At the r2SCAN+rVV10 level, a three-Ga-backed N dangling-bond trap near the HfO$_2$-on-GaN(0001) interface (1.1 Å into the GaN from interface 2, the N face, (000-1), of GaN against HfO2, total charge 0, reaction: N• + H2 → N-H + H) (remark: one path at one site in one model; the released atom ends up bonded, not free; not checked against measurements) shows a TS energy referenced to the separated reactants, neutral dangling bond and gas-phase H$_2$ of 0.58 eV, an energy of the final state with respect to the neutral dangling bond plus free H$_2$ of -0.38 eV and a ΔE(∞), reactants and products each at infinite separation of 0.08 eV. According to PBEsol ΔSCF on r2SCAN+rVV10 geometries, a surface Si atom (bonded to 3 Si, and to O of the adsorbate; 0.5 Å below the adsorbate-free surface's top heavy atom) beside intact adsorbed EtOH on unpassivated silicon (100) in the p(2×2) tilted-dimer structure (adsorption density 0.85 nm⁻²) has a binding energy E$_b$ of the silicon 2p3/2 level with respect to the vacuum level of the surface without adsorbates (calibrated to one measured line) of 105.23 eV and a Si 2p3/2 BE shift from the substrate signal of 0.89 eV. According to PBE0-D3(BJ)/SMD//B3LYP-D4 with no outer waters and a literature proton hydration energy, the reaction [Ti(C$_2$H$_3$O$_2$)(OH)$_3$(H$_2$O)] + H$_2$O ⇌ [TiO(C$_2$H$_3$O$_2$)(OH)$_2$(H$_2$O)$_2$]⁻ + H⁺ in aqueous solution (ligand, in any protonation state: acetate) (remark: the same calculation in ωB97M-V/SMD missed its lab check; the method's mean absolute error on like measurements is 4.1 log units) has a dissociation constant (pKa, 25 °C) of 10.8. At the transition-state theory on HSE06-D3(BJ)//r2SCAN+rVV10 level, the reaction O-H* + MoO2Cl2 → O-MoO2Cl* + HCl at a full inhibitor layer of HCOOH (bound by HCOOH + OH* → CHO2* + H2O; 4.5 per nm²) on a-Al$_2$O$_3$ (7.2 OH/nm²) (supercell area 1.11 nm², p$_{gas}$ = 10 Pa) (remark: not checked against measurements; an unconfirmed saddle; one patch of a glass that a learned potential made; the slab has a lower form; with estimated vibrations) shows an Arrhenius activation energy at 400 °C, relative to the adsorbed state of 1.71 eV, a log10 of the forward rate constant from the adsorbed state (s⁻¹) at 400 °C of 0.4, a log10(k$_{rev}$/s⁻¹) at 400 °C of 10.9 and a log10 of the reactive uptake coefficient at 400 °C of -9.4. According to ωB97M-V/C-PCM//B3LYP-D4, Si–Ge bond cleavage by aqueous HF$_2$⁻ in Si(OSiH$_3$)$_2$(GeH$_3$)-GeH$_3$ (a cluster model of SiGe beneath its native oxide) (with 3 extra explicit water molecules and 1 M etchant, via an associative route) (remark: this method missed its lab check; ωB97M-V's barriers for Ge and SiGe are far above those from measured etch rates) has a free energy of activation ΔG$_{act}$ (25 °C, max. rise from reactants or any prior minimum) of 53.0 kJ/mol and a decadic logarithm of the Eyring–Polanyi rate per bond in s⁻¹ at 25 °C with etchant at 1 mol dm⁻³ of 3.5. At the PBE0-D3(BJ) on r2SCAN+rVV10 geometries level, the reaction Si-O + HCl → Si-Cl + H-O of one molecule with one Si-O bond in organosilicate glass (SiCOH) with CH3/Si = 1 (Si$_{22}$C$_{22}$O$_{33}$H$_{66}$ model) (one bond chosen as representative, 1.63 Å long, coordination 3 O + 1 C at the attacked Si and 2 Si at the leaving O, angle at that O 145°) (remark: the same calculation in r2SCAN+rVV10 missed its lab check on reaction energies; the glass is a bond-switching model) shows an energy of reaction from the separated gas molecule and glass, negative when energetically favored of 0.04 eV. At the harmonic transition-state theory on optB88-vdW//rev-vdW-DF2 level, splitting of CC(O)CHC(CF$_3$)O* into co-products CHC(CF$_3$)O* and CCO* on the (0001) face of ruthenium (remark: the same calculation in rev-vdW-DF2 missed its lab check on barriers) shows a log₁₀ of the forward rate constant k$_f$ (s⁻¹) at 200 °C of 9.1, a log₁₀ of the forward rate constant k$_f$ (s⁻¹) at 300 °C of 10.0, a log₁₀ of the forward rate constant k$_f$ (s⁻¹) at 400 °C of 10.7 and a log10 k$_b$ (s⁻¹ per site, unit coverages) at 300 °C of 3.6. According to PBEsol (partly with r2SCAN force constants) + T-matrix and Boltzmann transport, S on N's site in BN (F-43m) (charge +1, no free-carrier scattering) (remark: the same calculation in r2SCAN missed its lab check on dopants that give free carriers; the defect's scattering is probably a little low) has a lattice thermal conductivity κ$_L$ (300 K, 1e17 defects/cm³) of 868 W/mK, a lattice thermal conductivity κ$_L$ (300 K, 1e18 defects/cm³) of 858 W/mK, a k$_L$ (300 K, defect conc. 1e19 cm⁻³) of 786 W/mK, a phonon thermal conductivity at 300 K and a defect density of 1 × 10²⁰ cm⁻³ of 535 W/mK and a phonon heat conductivity for 1 × 10²¹ defects per cubic centimeter at 300 K of 249 W/mK.